Simulation summary

When the gas-phase formation of Ni(CH$_{2}$CHCH$_{2}$)(CH$_{3}$) and Al(CH$_{2}$CHCH$_{2}$)(CH$_{3}$)$_{2}$ from Ni(CH$_{2}$CHCH$_{2}$)$_{2}$ and Al(CH$_{3}$)$_{3}$ via ligand exchange is calculated with collision-limit rate theory on ωB97M-V//ωB97X-D3(BJ) (remark: not checked against measurements; no saddle was found, and the real rate may be far lower; one step's saddle wasn't found in DFT), the log₁₀ of the upper-bound fraction of reactive collisions at 100 °C (infinite-pressure limit) is -17.3, the log₁₀ of the upper-bound fraction of reactive collisions at 200 °C (infinite-pressure limit) is -13.2, the log₁₀ of the upper-bound fraction of reactive collisions at 300 °C (infinite-pressure limit) is -10.6 and the log₁₀ of the upper-bound fraction of reactive collisions at 400 °C (infinite-pressure limit) is -8.7.
We ran collision-limit rate theory on ωB97M-V//ωB97X-D3(BJ) on the gas-phase formation of MoHI$_{3}$ and BH$_{2}$I from MoI$_{4}$ and BH$_{3}$ via ligand exchange (remark: not checked against measurements; no saddle was found, and the real rate may be far lower) and found that its log₁₀ of the upper-bound fraction of reactive collisions at 100 °C (infinite-pressure limit) is -4.8, its log₁₀ of the upper-bound fraction of reactive collisions at 200 °C (infinite-pressure limit) is -3.3, its log₁₀ of the upper-bound fraction of reactive collisions at 300 °C (infinite-pressure limit) is -2.4 and its log₁₀ of the upper-bound fraction of reactive collisions at 400 °C (infinite-pressure limit) is -1.7.
When the gas-phase protolysis ScBr3 + HI → ScBr2I + HBr is calculated with collision-limit rate theory on ωB97M-V//ωB97X-D3(BJ) (remark: this method missed its lab check on rates; no saddle was found, and the real rate may be far lower), the log₁₀ of the upper-bound fraction of reactive collisions at 100 °C (infinite-pressure limit) is -1.5, the log₁₀ of the upper-bound fraction of reactive collisions at 200 °C (infinite-pressure limit) is -1.1, the log₁₀ of the upper-bound fraction of reactive collisions at 300 °C (infinite-pressure limit) is -0.8 and the log₁₀ of the upper-bound fraction of reactive collisions at 400 °C (infinite-pressure limit) is -0.7.
When the gas-phase formation of Nb(C$_{2}$H$_{5}$)F$_{4}$ and Zn(C$_{2}$H$_{5}$)F from NbF$_{5}$ and Zn(C$_{2}$H$_{5}$)$_{2}$ via ligand exchange is calculated with collision-limit rate theory on ωB97M-V//ωB97X-D3(BJ) (remark: not checked against measurements; no saddle was found, and the real rate may be far lower), the log₁₀ of the upper-bound fraction of reactive collisions at 100 °C (infinite-pressure limit) is -4.1, the log₁₀ of the upper-bound fraction of reactive collisions at 200 °C (infinite-pressure limit) is -3.1, the log₁₀ of the upper-bound fraction of reactive collisions at 300 °C (infinite-pressure limit) is -2.5 and the log₁₀ of the upper-bound fraction of reactive collisions at 400 °C (infinite-pressure limit) is -2.0.
When the reaction of GaF$_{3}$ with N$_{2}$H$_{4}$ to form Ga(NH$_{2}$NH)F$_{2}$ and HF in the gas phase is calculated with collision-limit rate theory on ωB97M-V//ωB97X-D3(BJ) (remark: this method missed its lab check on rates; no saddle was found, and the real rate may be far lower; the pair may be trapped as a complex), the log₁₀ of the upper-bound fraction of reactive collisions at 100 °C (infinite-pressure limit) is -4.4, the log₁₀ of the upper-bound fraction of reactive collisions at 200 °C (infinite-pressure limit) is -3.5, the log₁₀ of the upper-bound fraction of reactive collisions at 300 °C (infinite-pressure limit) is -2.9 and the log₁₀ of the upper-bound fraction of reactive collisions at 400 °C (infinite-pressure limit) is -2.4.
We ran collision-limit rate theory on ωB97M-V//ωB97X-D3(BJ) on the gas-phase formation of ScHCl$_{2}$ and SiCl(CH$_{3}$)$_{3}$ from ScCl$_{3}$ and SiH(CH$_{3}$)$_{3}$ via ligand exchange (remark: not checked against measurements; no saddle was found, and the real rate may be far lower) and found that its log₁₀ of the upper-bound fraction of reactive collisions at 100 °C (infinite-pressure limit) is -13.2, its log₁₀ of the upper-bound fraction of reactive collisions at 200 °C (infinite-pressure limit) is -10.2, its log₁₀ of the upper-bound fraction of reactive collisions at 300 °C (infinite-pressure limit) is -8.3 and its log₁₀ of the upper-bound fraction of reactive collisions at 400 °C (infinite-pressure limit) is -6.9.
We ran collision-limit rate theory on ωB97M-V//ωB97X-D3(BJ) on the gas-phase formation of HfHI$_{3}$ and AlH$_{2}$I from HfI$_{4}$ and AlH$_{3}$ via ligand exchange (remark: not checked against measurements; no saddle was found, and the real rate may be far lower) and found that its log₁₀ of the upper-bound fraction of reactive collisions at 100 °C (infinite-pressure limit) is -3.0, its log₁₀ of the upper-bound fraction of reactive collisions at 200 °C (infinite-pressure limit) is -1.9, its log₁₀ of the upper-bound fraction of reactive collisions at 300 °C (infinite-pressure limit) is -1.2 and its log₁₀ of the upper-bound fraction of reactive collisions at 400 °C (infinite-pressure limit) is -0.8.
We ran collision-limit rate theory on ωB97M-V//ωB97X-D3(BJ) on the gas-phase ligand exchange Sc(MeCp)3 + AlH3 → ScH(MeCp)2 + AlH2(MeCp) (remark: not checked against measurements; no saddle was found, and the real rate may be far lower; the pair may be trapped as a complex) and found that its log₁₀ of the upper-bound fraction of reactive collisions at 100 °C (infinite-pressure limit) is -0.2 and its log₁₀ of the upper-bound fraction of reactive collisions at 200 °C (infinite-pressure limit) is -0.1.
We ran collision-limit rate theory on ωB97M-V//ωB97X-D3(BJ) on the gas-phase protolysis ScCl3 + CH3OH → Sc(CH3O)Cl2 + HCl (remark: this method missed its lab check on rates; no saddle was found, and the real rate may be far lower; the pair may be trapped as a complex) and found that its log₁₀ of the upper-bound fraction of reactive collisions at 100 °C (infinite-pressure limit) is -0.9, its log₁₀ of the upper-bound fraction of reactive collisions at 200 °C (infinite-pressure limit) is -0.7, its log₁₀ of the upper-bound fraction of reactive collisions at 300 °C (infinite-pressure limit) is -0.6 and its log₁₀ of the upper-bound fraction of reactive collisions at 400 °C (infinite-pressure limit) is -0.5.
When the gas-phase formation of HfCl$_{3}$I and AlClI$_{2}$ from HfCl$_{4}$ and AlI$_{3}$ via ligand exchange is calculated with collision-limit rate theory on ωB97M-V//ωB97X-D3(BJ) (remark: not checked against measurements; no saddle was found, and the real rate may be far lower), the log₁₀ of the upper-bound fraction of reactive collisions at 100 °C (infinite-pressure limit) is -0.2, the log₁₀ of the upper-bound fraction of reactive collisions at 200 °C (infinite-pressure limit) is -0.2, the log₁₀ of the upper-bound fraction of reactive collisions at 300 °C (infinite-pressure limit) is -0.1 and the log₁₀ of the upper-bound fraction of reactive collisions at 400 °C (infinite-pressure limit) is -0.1.
When the ligand-exchange channel of the gas-phase HfF$_{4}$ + SiH$_{3}$N(CH$_{3}$)$_{2}$ reaction leading to Hf(N(CH$_{3}$)$_{2}$)F$_{3}$ + SiH$_{3}$F is calculated with collision-limit rate theory on ωB97M-V//ωB97X-D3(BJ) (remark: not checked against measurements; no saddle was found, and the real rate may be far lower; a second search found a slower path, over a saddle), the log₁₀ of the upper-bound fraction of reactive collisions at 100 °C (infinite-pressure limit) is -3.2, the log₁₀ of the upper-bound fraction of reactive collisions at 200 °C (infinite-pressure limit) is -2.5, the log₁₀ of the upper-bound fraction of reactive collisions at 300 °C (infinite-pressure limit) is -2.1 and the log₁₀ of the upper-bound fraction of reactive collisions at 400 °C (infinite-pressure limit) is -1.8.